Computed values

| formula | symmetry | functional | result |
|---|---|---|---|
| CaSc6Se8 | Fm-3m | r2SCAN | reflectance dip wavelength 660 nm; reflectivity at the dip wavelength 5 % |
| triclinic Ag2BaSSe3Si | #1 | r²SCAN+rVV10 shifted to the HSE06 gap | static refractive index n(0) 2.52; ε∞ 6.33; refractive index at 589 nm 2.70; birefringence in the long-wavelength limit 0.155; birefringence Δn at 589 nm 0.205; threshold energy for direct absorption of 1 per micrometer 2.73 eV |
| tetragonal sodium indium tin selenide (NaInSnSe4) | #82 | r²SCAN+rVV10 | absolute value of the nuclear quadrupole coupling constant of indium 56.2 MHz; highest In NQR frequency 9.37 MHz; electric field gradient Vzz at Sn 9.04 ×10²¹ V/m²; Sn-site field-gradient asymmetry parameter 0.00; electric field gradient Vzz at Se -29.1 ×10²¹ V/m²; Se-site field-gradient asymmetry parameter 0.82 |
| trigonal CaMgCu2Ga2 intermetallic | #164 | r2SCAN | reflectance dip wavelength 540 nm; reflectivity at the dip wavelength 45 % |
| tetragonal lanthanum rhodium carbide (LaRhC2) | #76 | r2SCAN | per-atom electron population of the occupied C(2p) states 3.1; carbon 2p band centre (filled states only, Fermi level at zero) -5.09 eV |
| hexagonal scandium tungsten antimonide (Sc6WSb2) | #189 | r2SCAN | bulk modulus K 77 GPa |
| ErFe4Ge2 | Pnnm | r2SCAN | shear modulus 66.4 GPa; elastic modulus 169 GPa; Poisson ratio (ν) 0.27; calculated density 8.57 g/cm³; bulk modulus under hydrostatic loading 122 GPa; elastic anisotropy index Aᵁ 0.74 |
| BaNiRhSn2 | I-4m2 | r2SCAN | DOS(EF) (with SOC) 0.70 per eV per atom |
| hexagonal DyAuIn intermetallic | #189 | r2SCAN | bulk modulus K 95 GPa |
| monoclinic As4Ca3Si2 | #15 | r²SCAN + SOC | spin splitting ΔEVB 0.00 meV; α (VB spin splitting) 0.00 eV Å; energy separation of the spin-split conduction bands 0.00 meV; k-linear conduction-band spin-splitting coefficient 0.00 eV Å |
| Sc3TaMn8 | P1 | r2SCAN | DOS(EF) (with SOC) 0.75 per eV per atom; spin-orbit-corrected cohesive energy E_coh 3.86 eV per atom |
| monoclinic yttrium indium germanide (Y2InGe) | #11 | r2SCAN | reflectance dip wavelength 600 nm; reflectivity at the dip wavelength 40 % |